DFT results

Formula & Space group & System & Functional & Remark & Result \\
\hline
MnPt2Se6 & - & neutral Se vacancy (next to 1 Mn and 2 Pt) in a sheet, 27-atom cell & sX-LDA & doubtful & total spin moment per cell 9 μB \\
W3Se2Te4 & P3m1 & As substituting for Se (site 2 of 2), 1 in 8 & r2SCAN+rVV10 & doubtful: the moment doesn't fit the electron count, so bands are partly filled on this k-mesh & total spin moment per cell 0.693 μB; largest on-site spin moment 0.077 μB \\
4H-ZnS & - & scandium-for-zinc substitution (Sc$_\text{Zn}$) (site 2 of 2), on 1 of 16 sublattice sites & r2SCAN+rVV10 & doubtful: the moment doesn't fit the electron count, so bands are partly filled on this k-mesh & total spin moment per cell 0.889 μB; largest on-site spin moment 0.476 μB \\
TlCuHfS$_3$ & Cmcm & bromine-for-sulfur substitution (Br$_\text{S}$) (3-fold site), on 1 of 18 sublattice sites & SCAN+rVV10 & doubtful & total spin moment per cell 0.332 μB; largest on-site spin moment 0.070 μB \\
Ba$_2$OFAt & C2/m & lanthanum-for-barium substitution (La$_\text{Ba}$) (5-fold site), on 1 of 12 sublattice sites & optB86b-vdW & doubtful: the k-mesh, or the interpolation on it, may be too coarse & total spin moment per cell 0.925 μB \\
Mg$_2$SiO$_4$ & P$\bar{3}$m1 & niobium-for-silicon substitution (Nb$_\text{Si}$), on 1 of 6 sublattice sites & mBEEF & - & total spin moment per cell 0.999 μB; largest on-site spin moment 0.792 μB \\
Mg$_4$HfSnO$_8$ & F$\bar{4}$3m & indium-for-tin substitution (In$_\text{Sn}$), on 1 of 4 sublattice sites & PBEsol & - & total spin moment per cell 1 μB; largest on-site spin moment 0.119 μB \\
AlB$_3$N$_4$ & P$\bar{4}$3m & neutral aluminum vacancy defect (v$_\text{Al}$), 64-atom supercell & N12 & - & total spin moment per cell 3 μB; largest on-site spin moment 0.501 μB \\
In2AlPAs2 & P3m1 & Si substituting for As (site 3 of 4), 1 in 16 & r²SCAN & doubtful: the moment doesn't fit the electron count, so bands are partly filled on this k-mesh & total spin moment per cell 0.556 μB; largest on-site spin moment 0.107 μB \\
Hf2Zr2S3Se5 & P1 & neutral S vacancy (site 3 of 3), 24-atom cell & PBEsol+SOC & doubtful: the moment doesn't fit the electron count, so bands are partly filled on this k-mesh & total spin moment per cell 1.323 μB; largest on-site spin moment 0.249 μB; maximum magnitude of the site-projected orbital moment 0.023 μB \\
YScNb$_2$O$_8$ & C2 & chlorine-for-oxygen substitution (Cl$_\text{O}$) (site 4 of 4), on 1 of 16 sublattice sites & r²SCAN & - & total spin moment per cell 1 μB; largest on-site spin moment 0.691 μB \\
Mg3ZnO4 & C2/m & neutral Mg vacancy (site 3 of 3), 32-atom cell & WC & - & total spin moment per cell 1.999 μB; largest on-site spin moment 0.304 μB \\